DFT results

Crystal & Space group & Case & Functional & Result \\
\hline
rhombohedral ScZnInO$_4$ (scandium zinc indium oxide) & No. 160 & Ge incorporated on the In sublattice ($\mathrm{Ge_{In}}$), 1 out of 4 & GGA-PBEsol & lattice parameter a 3.383 Å; unit-cell parameter c 26.36 Å; average nearest-neighbor distance at the 6-coordinate dopant site 2.008 Å; relative variation of the volume per atom -1.267 % \\
hexagonal In$_2$GaN$_3$ (indium gallium nitride) & No. 186 & - & GGA-PBEsol & lattice parameter a 3.417 Å; unit-cell parameter c 16.75 Å \\
rhombohedral MgZnSn$_2$O$_6$ (magnesium zinc tin oxide) & No. 146 & Sb incorporated on the Sn sublattice ($\mathrm{Sb_{Sn}}$) (site 2 of 2), 1 out of 8 & GGA-PBE & lattice parameter a 5.369 Å; unit-cell parameter c 14.34 Å; average nearest-neighbor distance at the 6-coordinate dopant site 2.067 Å; relative variation of the volume per atom 0.989 % \\
Ga6As5Sb & R3 & Si substituting for As (site 3 of 3), 20% Si & r²SCAN & lattice parameter a 6.969 Å; average nearest-neighbor distance at the 4-coordinate dopant site 2.394 Å; relative variation of the volume per atom -0.803 % \\